Computed values

We ran RPBE on interstitial P in Co (#225) (ferromagnetic, another low site, P next to 6 Co, host Co displaced off the lattice sites, 1.32 Å from the nearest ideal Co site) and found that its vibrational energy ħω of P in the fixed host (lowest of three modes) is 48 meV, its vibrational energy ħω of P in the fixed host (middle of three modes) is 48 meV and its vibrational energy ħω of P in the fixed host (highest of three modes) is 51 meV.
We ran r2SCAN on P trapped at a vacancy of Mo in Mo3Si (Pm-3n) (P next to 6 Mo and 3 Si) and found that its vibrational energy ħω of P in the fixed host (lowest of three modes) is 11 meV, its vibrational energy ħω of P in the fixed host (middle of three modes) is 34 meV and its vibrational energy ħω of P in the fixed host (highest of three modes) is 55 meV.
We ran r2SCAN on interstitial P in Mo3Al (Pm-3n) (most stable site, P next to 3 Mo and 2 Al, host Mo displaced off the lattice sites) and found that its vibrational energy ħω of P in the fixed host (lowest of three modes) is 37 meV, its vibrational energy ħω of P in the fixed host (middle of three modes) is 40 meV and its vibrational energy ħω of P in the fixed host (highest of three modes) is 73 meV.
When one P atom captured by the C monovacancy in titanium aluminum carbide (Ti2AlC) (#194) (P next to 6 Ti) is calculated with r2SCAN, the vibrational energy ħω of P in the fixed host (lowest of three modes) is 49 meV, the vibrational energy ħω of P in the fixed host (middle of three modes) is 60 meV and the vibrational energy ħω of P in the fixed host (highest of three modes) is 60 meV.